Calculated properties

Cs$_2$PtH$_2$ (I4/mmm) / PET-MAD-S 1.6+D3(BJ) (machine-learned potential) / bulk modulus: 17 GPa
Li$_2$Cd$_2$Ag (P4/m), 1 + 1 superlattice / PET-MAD-S 1.6 (machine-learned potential) / bulk modulus: 42 GPa
MgCdScN (P2/m), 1 + 1 superlattice / PET-MAD-S 1.6 (machine-learned potential) / bulk modulus: 64 GPa
ordered Co$_2$FeAl$_{0.5}$Ga$_{0.5}$ (P4/mmm), 1 + 1 superlattice / PET-OMat-S (machine-learned potential) / bulk modulus: 196 GPa